## tetragonal CdCu₂Mg₃ (P4/mmm, #123)
PBEsol results
electronic density of states near the Fermi level (within about 0.2 eV): 0.286 states/eV per atom
modulus of rigidity (Hill average): 28.97 GPa
aggregate Young's modulus Y (VRH): 75.69 GPa
elastic constant C11: 80.27 GPa
elastic constant C12: 59.63 GPa
elastic constant C13: 58.70 GPa

## FeGaPb (F-43m)
PBEsol results
remark: not the ground state
electronic density of states near the Fermi level (within about 0.2 eV): 1.172 states/eV per atom
Fermi velocity averaged over the Fermi surface: 2.994 10⁵ m/s
spin polarization near the Fermi level: -68.73 %
modulus of rigidity (Hill average): 27.36 GPa
aggregate Young's modulus Y (VRH): 72.85 GPa
elastic constant C11: 117.1 GPa

## tetragonal CrV₄W (P4/mmm, #123)
SCAN+rVV10 results
electronic density of states near the Fermi level (within about 0.2 eV): 1.237 states/eV per atom

## PtCuAl2 (Fm-3m)
LDA results
electronic density of states near the Fermi level (within about 0.2 eV): 0.211 states/eV per atom
Fermi velocity averaged over the Fermi surface: 11.56 10⁵ m/s

## TiRh2Ge2 (I4/mmm), +2% biaxial strain in the (001) plane
r2SCAN+rVV10 results
electronic density of states near the Fermi level (within about 0.2 eV): 0.606 states/eV per atom

## hexagonal Cr₃N (P6₃22, #182), -4.5% biaxial strain in the (0001) plane
GAM results
electronic density of states near the Fermi level (within about 0.2 eV): 0.977 states/eV per atom
E(ε) − E(0): 70.26 meV/atom
average in-plane stress (tensile positive): -25.56 GPa

## cubic Cu₂Si (Fm3̄m, #225)
WC results
electronic density of states near the Fermi level (within about 0.2 eV): 0.369 states/eV per atom
Fermi velocity averaged over the Fermi surface: 10.61 10⁵ m/s

## PtCo4Pd (P2/m), on the lattice of MnCo4Pd
LDA results
electronic density of states near the Fermi level (within about 0.2 eV): 0.896 states/eV per atom
spin polarization near the Fermi level: -56.03 %
largest local spin magnetic moment μ_spin: 1.734 μ_B

## cubic AuCa₂Pd (Fm3̄m, #225), +1% biaxial strain in the (110) plane
AM05 results
electronic density of states near the Fermi level (within about 0.2 eV): 0.462 states/eV per atom
Fermi velocity averaged over the Fermi surface: 6.871 10⁵ m/s
E(ε) − E(0): 1.228 meV/atom
average in-plane stress (tensile positive): 0.927 GPa

## Y4Au3Li (P4/mmm), -1.2% biaxial strain in the (001) plane
HSE06 results
electronic density of states near the Fermi level (within about 0.2 eV): 0.463 states/eV per atom
E(ε) − E(0): 3.201 meV/atom
average in-plane stress (tensile positive): -1.741 GPa

## tetragonal CrHf₄ (I4/m, #87)
r2SCAN results
electronic density of states near the Fermi level (within about 0.2 eV): 1.150 states/eV per atom
modulus of rigidity (Hill average): 32.60 GPa
aggregate Young's modulus Y (VRH): 89.05 GPa
elastic constant C11: 141.5 GPa
elastic constant C12: 100.9 GPa
elastic constant C13: 73.84 GPa

## orthorhombic GaLa₂Rh (Amm2, #38)
OFR2 results
electronic density of states near the Fermi level (within about 0.2 eV): 0.879 states/eV per atom
Fermi velocity averaged over the Fermi surface: 2.911 10⁵ m/s

## cubic PtSiZn (F4̄3m, #216)
PBEsol results
electronic density of states near the Fermi level (within about 0.2 eV): 0.383 states/eV per atom
Fermi velocity averaged over the Fermi surface: 10.21 10⁵ m/s
modulus of rigidity (Hill average): 13.30 GPa
aggregate Young's modulus Y (VRH): 38.78 GPa
elastic constant C11: 165.2 GPa
elastic constant C12: 146.6 GPa

## TiPtCu (P-6m2)
LDA results
electronic density of states near the Fermi level (within about 0.2 eV): 0.988 states/eV per atom
Fermi velocity averaged over the Fermi surface: 3.995 10⁵ m/s

## hexagonal MoS₂Se₂V (P6̄m2, #187)
HSE06+D3(BJ) results
electronic density of states near the Fermi level (within about 0.2 eV): 0.084 states/eV per atom
spin polarization near the Fermi level: 45.31 %
largest local spin magnetic moment μ_spin: 1.086 μ_B

## Ni3Pd (I4/mmm), on the lattice of Pt3Pd
PBEsol results
electronic density of states near the Fermi level (within about 0.2 eV): 2.146 states/eV per atom
Fermi velocity averaged over the Fermi surface: 1.989 10⁵ m/s
spin polarization near the Fermi level: -82.80 %
largest local spin magnetic moment μ_spin: 0.828 μ_B